{"compound": "Si(100)(2×1) saturated with one OH/H pair per dimer (all OH on one side of the row)", "system": "HfCl4 adsorbed, 1.18 nm² cell", "method": "transition-state theory on r2SCAN+rVV10", "remark": "not checked against measurements", "Arrhenius activation energy for molecular desorption (250 °C) [eV]": 1.14, "log10 of the prefactor of molecular desorption in s⁻¹ at 250 °C": 17.6, "log10 of the molecular desorption rate constant in s⁻¹ at 150 °C": 4.0, "log10 of the molecular desorption rate constant in s⁻¹ at 250 °C": 6.6, "log10 of the molecular desorption rate constant in s⁻¹ at 350 °C": 8.3, "log10 of the molecular desorption rate constant in s⁻¹ at 450 °C": 9.6}
{"compound": "amorphous Si3N4 with 4.3 NH2 and 4.3 NH per nm²", "system": "tricarbonyl(trimethylenemethane)ruthenium adsorbed on a full inhibitor layer of dichlorodimethylsilane (bound by SiMe2Cl2 + H* → SiC2H6Cl* + HCl; 2.6 per nm²), less one molecule per cell,, 1.16 nm² cell", "method": "transition-state theory on ωB97M-V//r2SCAN+rVV10", "remark": "not checked against measurements; one patch of a glass that a learned potential made; the slab has a lower form; with estimated vibrations", "Arrhenius activation energy for molecular desorption (250 °C) [eV]": 0.54, "log10 of the molecular desorption rate constant in s⁻¹ at 150 °C": 11.1, "log10 of the molecular desorption rate constant in s⁻¹ at 250 °C": 12.4}
{"compound": "amorphous TiO2 film surface with an areal OH density of 4.1/nm²", "system": "tricarbonyl(trimethylenemethane)ruthenium adsorbed on a full inhibitor layer of butanethiol (bound by BuSH + OH* → C4H9S* + H2O; 2.7 per nm²), 1.46 nm² cell", "method": "transition-state theory on rev-vdW-DF2//r2SCAN+rVV10", "remark": "not checked against measurements; one patch of a glass that a learned potential made; with estimated vibrations", "Arrhenius activation energy for molecular desorption (250 °C) [eV]": 0.54, "log10 of the molecular desorption rate constant in s⁻¹ at 150 °C": 11.1, "log10 of the molecular desorption rate constant in s⁻¹ at 250 °C": 12.3}
{"compound": "a-WO3 with 4.1 OH/nm² (W native oxide model)", "system": "dicarbonyl(cyclopentadienyl)(ethyl)ruthenium adsorbed, 1.46 nm² cell", "method": "transition-state theory on rev-vdW-DF2//r2SCAN+rVV10", "remark": "not checked against measurements; one patch of a glass that a learned potential made", "Arrhenius activation energy for molecular desorption (250 °C) [eV]": 0.54, "log10 of the molecular desorption rate constant in s⁻¹ at 150 °C": 11.7, "log10 of the molecular desorption rate constant in s⁻¹ at 250 °C": 13.0}
{"compound": "amorphous SiO2 film surface with an areal OH density of 4.1/nm²", "system": "MoO2Br2 adsorbed on a full inhibitor layer of acetic acid (bound by AcOH + OH* → C2H3O2* + H2O; 3.4 per nm²), less one molecule per cell,, 1.45 nm² cell", "method": "transition-state theory on r2SCAN+rVV10", "remark": "not checked against measurements; one patch of a glass that a learned potential made; the slab has a lower form; with estimated vibrations", "Arrhenius activation energy for molecular desorption (400 °C) [eV]": 0.84, "log10 of the prefactor of molecular desorption in s⁻¹ at 400 °C": 17.7, "log10 of the molecular desorption rate constant in s⁻¹ at 250 °C": 9.6, "log10 of the molecular desorption rate constant in s⁻¹ at 400 °C": 11.5, "log10 of the molecular desorption rate constant in s⁻¹ at 550 °C": 12.6}
{"compound": "amorphous Al2O3 with 7.2 OH per nm²", "system": "MoOCl4 adsorbed, 1.11 nm² cell", "method": "transition-state theory on r2SCAN+rVV10", "remark": "not checked against measurements; includes a surface proton's move; one patch of a glass that a learned potential made; the slab has a lower form", "Arrhenius activation energy for molecular desorption (250 °C) [eV]": 1.47, "log10 of the prefactor of molecular desorption in s⁻¹ at 250 °C": 17.8, "log10 of the molecular desorption rate constant in s⁻¹ at 150 °C": 0.2, "log10 of the molecular desorption rate constant in s⁻¹ at 250 °C": 3.6, "log10 of the molecular desorption rate constant in s⁻¹ at 350 °C": 5.8, "log10 of the molecular desorption rate constant in s⁻¹ at 450 °C": 7.4}
{"compound": "hydroxylated monoclinic ZrO2 (-111) surface with a bridging OH density of 4.5 nm⁻²", "system": "HfCl4 adsorbed on a full inhibitor layer of butanal (bound by butanal + H* → C4H9O*; 3.0 per nm²), 1.33 nm² cell", "method": "transition-state theory on rev-vdW-DF2//r2SCAN+rVV10", "remark": "not checked against measurements; with estimated vibrations", "Arrhenius activation energy for molecular desorption (250 °C) [eV]": 1.17, "log10 of the molecular desorption rate constant in s⁻¹ at 150 °C": 4.4, "log10 of the molecular desorption rate constant in s⁻¹ at 250 °C": 7.1, "log10 of the molecular desorption rate constant in s⁻¹ at 350 °C": 8.9}
{"compound": "amorphous HfO2 with 6.7 OH per nm²", "system": "MoCl5 adsorbed on a full inhibitor layer of ethanol (bound by EtOH + OH* → C2H5O* + H2O; 5.9 per nm²), less one molecule per cell,, 1.19 nm² cell", "method": "transition-state theory on rev-vdW-DF2//r2SCAN+rVV10", "remark": "not checked against measurements; its electronic state is in doubt; one patch of a glass that a learned potential made; the adsorbed precursor has a lower state, perhaps behind a barrier; with estimated vibrations", "Arrhenius activation energy for molecular desorption (400 °C) [eV]": 0.47, "log10 of the molecular desorption rate constant in s⁻¹ at 250 °C": 12.0, "log10 of the molecular desorption rate constant in s⁻¹ at 400 °C": 13.0}
{"compound": "bare ruthenium(0001)", "system": "dicarbonyl(cyclopentadienyl)cobalt adsorbed on a full inhibitor layer of aniline (bound by aniline → C6H6N* + ½ H2; 1.9 per nm²), less one molecule per cell,, 1.57 nm² cell", "method": "transition-state theory on rev-vdW-DF2//r2SCAN+rVV10", "remark": "not checked against measurements; with estimated vibrations", "Arrhenius activation energy for molecular desorption (250 °C) [eV]": 3.44, "log10 of the molecular desorption rate constant in s⁻¹ at 150 °C": -22.4, "log10 of the molecular desorption rate constant in s⁻¹ at 250 °C": -14.5, "log10 of the molecular desorption rate constant in s⁻¹ at 350 °C": -9.2}
{"compound": "amorphous Ta2O5 with 4.7 OH per nm²", "system": "Mo(CO)6 adsorbed, 1.27 nm² cell", "method": "transition-state theory on HSE06-D3(BJ)//r2SCAN+rVV10", "remark": "not checked against measurements; one patch of a glass that a learned potential made; the slab has a lower form", "Arrhenius activation energy for molecular desorption (250 °C) [eV]": 0.88, "log10 of the molecular desorption rate constant in s⁻¹ at 150 °C": 6.7, "log10 of the molecular desorption rate constant in s⁻¹ at 250 °C": 8.7, "log10 of the molecular desorption rate constant in s⁻¹ at 350 °C": 10.1, "log10 of the molecular desorption rate constant in s⁻¹ at 450 °C": 11.0}
{"compound": "bare (100) face of TiN", "system": "MoO2Cl2 adsorbed, 1.16 nm² cell", "method": "transition-state theory on optB88-vdW//r2SCAN+rVV10", "remark": "not checked against measurements", "Arrhenius activation energy for molecular desorption (250 °C) [eV]": 4.26, "log10 of the molecular desorption rate constant in s⁻¹ at 150 °C": -32.0, "log10 of the molecular desorption rate constant in s⁻¹ at 250 °C": -22.2, "log10 of the molecular desorption rate constant in s⁻¹ at 350 °C": -15.7, "log10 of the molecular desorption rate constant in s⁻¹ at 450 °C": -10.9}
{"compound": "bare molybdenum(110)", "system": "bis(cyclopentadienyl)dihydridomolybdenum adsorbed, 1.12 nm² cell", "method": "transition-state theory on optB88-vdW//r2SCAN+rVV10", "remark": "not checked against measurements; the adsorbed molecule has a nearly broken bond", "Arrhenius activation energy for molecular desorption (250 °C) [eV]": 3.14, "log10 of the molecular desorption rate constant in s⁻¹ at 150 °C": -19.2, "log10 of the molecular desorption rate constant in s⁻¹ at 250 °C": -12.0, "log10 of the molecular desorption rate constant in s⁻¹ at 350 °C": -7.1, "log10 of the molecular desorption rate constant in s⁻¹ at 450 °C": -3.7}